At the PET-OMAD-S (machine-learned potential) level, a (11-20)-oriented surface of rhombohedral LuScSbBi (R3m, no. 160) (6.4 Å film) shows a surface energy of 0.98 J/m².
According to DFT-PBE, a (11-20)-oriented surface of trigonal SrZn2As2 (P-3m1, no. 164) (6.4 Å film) has a surface energy of 0.56 J/m².
According to PET-MAD-S 1.6+D3(BJ) (machine-learned potential), a (11-20)-oriented surface of CuPt-ordered In0.5Al0.5P (12.1 Å film) has a surface energy of 0.94 J/m².
At the DFT-PBEsol level, a (010)-oriented surface of monoclinic ordered PtGe0.5Si0.5 (P2_1/m, no. 11) (5.5 Å film) shows a surface energy of 1.53 J/m².
At the DFT-PBEsol level, the (010) surface of Ta2O5 (Cmmm) (19.7 Å film) (remark: doubtful: it includes the strain energy of another functional's geometry) shows a surface energy of 0.78 J/m².
According to DFT-PBE, a (11-20)-oriented surface of rhombohedral Si2CGe (R3m, no. 160) (3.4 Å film) has a surface energy of 0.43 J/m².
According to DFT-PBEsol, the (11-20) surface of PtCoO2 (R-3m) (5.6 Å film) has a surface energy of 1.82 J/m².
At the PBE+D3 level, a (11-20)-oriented surface of rhombohedral ZnSiPAs (R3m, no. 160) (7.8 Å film) (remark: doubtful: it includes the strain energy of another functional's geometry) shows a surface energy of 0.65 J/m².